DFT results

crystal	space group	system	theory	remark	energy of formation [eV]
Sc2PbZrO6	R3	neutral O vacancy (site 1 of 2), 30-atom cell, from the pure elements	DFT-PBEsol	-	5.96
scandium(III) telluride	#12	neutral Te vacancy (V$_{Te}$) (site 2 of 2), Te-rich limit, 30-atom supercell	hybrid DFT (HSE06)	doubtful: it includes the strain energy of another functional's geometry	3.76
KPbIrH$_{6}$	#156	neutral K vacancy (V$_{K}$), 72-atom supercell, elemental reference states	DFT (r2SCAN)	-	3.09
TaNbO$_{5}$	#5	neutral Nb vacancy (V$_{Nb}$), 28-atom supercell, elemental reference states	hybrid DFT (HSE06)	doubtful: it includes the strain energy of another functional's geometry	13.51
Ca$_{3}$Ga$_{4}$Al$_{2}$	#12	neutral C interstitial (C$_{i}$), 27-atom supercell, elemental reference states	hybrid DFT (HSE06)	doubtful: it includes the strain energy of another functional's geometry	1.95
Ag2AuVS4	I-42m	neutral V-on-Au antisite, 32-atom cell, from the pure elements	MS0	doubtful: it includes the strain energy of another functional's geometry	-2.75
Ba$_{3}$Zn$_{4}$Si$_{4}$	#71	neutral Si antisite on the Zn site (Si$_{Zn}$) (4-fold site), 33-atom supercell, elemental reference states	DFT (r2SCAN)	-	0.65
TaRhCu$_{2}$	#119	neutral Ta vacancy (V$_{Ta}$), 36-atom supercell, elemental reference states	hybrid DFT (HSE06)	doubtful: it includes the strain energy of another functional's geometry	1.37
Hf$_{3}$Ge	#1	neutral Hf vacancy (V$_{Hf}$) (next to 4 Ge), Hf-rich limit, 32-atom supercell	DFT (LDA)	doubtful: it includes the strain energy of another functional's geometry	3.37
Pt3Ni5Ge5Si3	Cm	neutral Ni-on-Ge antisite (site 2 of 4), 32-atom cell, from the pure elements	DFT (r2SCAN)	-	1.30
CaLa$_{2}$CoO$_{6}$	#148	neutral La vacancy (V$_{La}$), 30-atom supercell, elemental reference states	DFT-PBEsol	-	10.35
Zr5P2S4	R-3m	neutral Zr vacancy (site 3 of 3), 33-atom cell, from the pure elements	HSE06+D3(BJ)	doubtful: it includes the strain energy of another functional's geometry	6.46
ordered AlTeCl0.5Br0.5	#8	neutral Br_i defect, 36-atom supercell, referenced to the pure elements	r²SCAN+D3(BJ)	doubtful	0.43
MgZnSn$_{3}$O$_{8}$	#8	neutral O vacancy (V$_{O}$) (site 3 of 6), 26-atom supercell, elemental reference states	MACE-MPA-0 (machine-learned potential)	-	4.08
VMoNbS$_{6}$	-	neutral S vacancy (Vac$_{S}$) (next to 1 Mo and 2 Nb) in a sheet, 27-atom supercell, elemental reference states	PET-OMat-S (machine-learned potential)	-	2.60
La$_{4}$Pt	#87	neutral La vacancy (V$_{La}$), Pt-rich limit, 25-atom supercell	DFT-PBEsol	-	0.54
Pb3CdSeTe3	Pmmm	neutral Pb vacancy (site 2 of 2), 32-atom cell, from the pure elements	DFT-PBEsol	doubtful	1.86
BaCuO2	P3121	neutral Cu vacancy, 36-atom cell, from the pure elements	MACE-MPA-0 (machine-learned potential)	-	1.46
U$_{2}$PtC$_{2}$	#139	neutral U vacancy (V$_{U}$), 25-atom supercell, elemental reference states	hybrid DFT (HSE06)	doubtful: it includes the strain energy of another functional's geometry	4.66
As1 Ga1 S3 Se1	P1	neutral helium at an interstitial site, 36-atom supercell, referenced to the pure elements	DFT (r2SCAN)	-	0.58
Ba$_{2}$MgPd$_{4}$Sb$_{3}$	#115	neutral Sb antisite on the Pd site (Sb$_{Pd}$) (site 1 of 3), 40-atom supercell, elemental reference states	DFT-PBEsol	-	1.37
GaAl3N2As2	Pm	neutral N vacancy (next to 4 Al), 32-atom cell, from the pure elements	DFT (LDA)	doubtful: it includes the strain energy of another functional's geometry	4.01
CsNaHgS$_{2}$	#12	neutral Na vacancy (V$_{Na}$), 30-atom supercell, elemental reference states	hybrid DFT (HSE06)	doubtful: it includes the strain energy of another functional's geometry	3.58
ZrCu$_{6}$Ga$_{6}$	#12	neutral Cu vacancy (V$_{Cu}$) (site 1 of 2), 26-atom supercell, elemental reference states	PET-OMat-S (machine-learned potential)	-	0.70
Y$_{2}$CI$_{2}$	#164	neutral I vacancy (V$_{I}$), 45-atom supercell, elemental reference states	DFT (r2SCAN)	doubtful: it includes the strain energy of another functional's geometry	2.47
Ba$_{2}$Au$_{4}$Zn$_{3}$Ga	#115	neutral Au vacancy (V$_{Au}$) (site 1 of 3), 30-atom supercell, elemental reference states	hybrid DFT (HSE06)	doubtful: it includes the strain energy of another functional's geometry	0.93
Ca$_{6}$Zn$_{5}$Sn	#71	neutral Zn vacancy (V$_{Zn}$) (site 2 of 3), 24-atom supercell, elemental reference states	DFT (LDA)	doubtful: it includes the strain energy of another functional's geometry	0.71
SrAu4Zn6	P-6m2	neutral Zn-on-Au antisite (8-fold site), 33-atom cell, from the pure elements	r²SCAN+D3(BJ)-ATM	-	0.65
Sc$_{5}$BiTe$_{4}$	#71	neutral N interstitial (N$_{i}$), 30-atom supercell, elemental reference states	PET-MAD-S 1.6 (machine-learned potential)	-	-1.76
Bi$_{3}$Se$_{3}$O	#176	neutral Bi vacancy (V$_{Bi}$), 28-atom supercell, elemental reference states	r²SCAN+SOC	doubtful: it includes the strain energy of another functional's geometry	0.41
Sr5Ag2In	Fmmm	neutral In vacancy, 32-atom cell, from the pure elements	vdW-DF3-opt2	doubtful: it includes the strain energy of another functional's geometry	1.64
SrPt$_{4}$Ge$_{2}$	#136	neutral Sr vacancy (V$_{Sr}$), 28-atom supercell, elemental reference states	DFT-PBEsol	-	2.87